formula; symmetry; theory; bulk modulus B_0 [GPa]
NdAgCl4; No. 2; r2SCAN+rVV10; 28